First-principles data

Calculations on trigonal Ga2Mn2S5 [P-3m1] (T = 300 K) with r2SCAN+rVV10 yield a wavenumber below which modes carry 50% of the heat in a polycrystal with 100 nm grains of 82 1/cm and a wavenumber below which modes carry 90% of the heat in a polycrystal with 100 nm grains of 139 1/cm.
Calculations on rhombohedral Rb2SnI6O18 [R-3] (T = 300 K) with DFT (r2SCAN) yield a wavenumber below which modes carry 50% of the heat in a polycrystal with 100 nm grains of 39 1/cm and a wavenumber below which modes carry 90% of the heat in a polycrystal with 100 nm grains of 181 1/cm.
With DFT (r2SCAN), we obtain for monoclinic SnSi2S6 [C2/c] (T = 600 K) a wavenumber below which modes carry 50% of the heat in a polycrystal with 100 nm grains of 39 1/cm and a wavenumber below which modes carry 90% of the heat in a polycrystal with 100 nm grains of 138 1/cm.
With r2SCAN+U, we obtain for trigonal IrCoAsO6 [P-31c] (T = 600 K) a wavenumber below which modes carry 50% of the heat in a polycrystal with 100 nm grains of 83 1/cm and a wavenumber below which modes carry 90% of the heat in a polycrystal with 100 nm grains of 254 1/cm.